First-principles data

Formula & System & Functional & Remark & Result \\
\hline
isolated H⁰–As⁰ atom pair & energetically lowest electronic state obtained & scalar-relativistic r2SCAN & - & energy of the next electron configuration found above the lowest (0.25 Å apart) 0.85 eV; energy of the next electron configuration found above the lowest (0.3 Å apart) 0.88 eV; energy of the next electron configuration found above the lowest (0.35 Å apart) 0.93 eV \\
substitutional N at the O site in amorphous In2O3 & site-averaged value & DFT-r2SCAN & a learned potential made the glass; not checked against measurements, and a related check on crystals missed; a single hole may be bound too weakly & effective correlation energy U 0.11 eV \\
anatase TiO2 with 1 Ga for Ti and 1 interstitial H in 8 formula units & lowest arrangement found, stress-free, space group P1 & r2SCAN+rVV10 & not checked against measurements & shortest lattice constant 3.767 Å; middle lattice constant 3.775 Å; longest lattice constant 9.583 Å; volume per formula unit 34.06 Å³; largest displacement from an ideal site 0.44 Å \\
amorphous Ga2O3 & O atom (bonded to 3 Ga; 3.49 Å from the defect) at interstitial H (charge -1; as a hydroxyl; nearest metals Ga at 2.2 Å, Ga at 2.7 Å, Ga at 3.0 Å, Ga at 3.2 Å and Ga at 3.3 Å) & DFT-r2SCAN & such values missed their lab check; a learned potential made the glass; metals trap two of the electrons, and in HSE06 such forms are almost never as stable as charge +1; includes a lasting rearrangement of the glass & quadrupole coupling C_Q of ¹⁷O 6.79 MHz; field-gradient asymmetry η 0.33 \\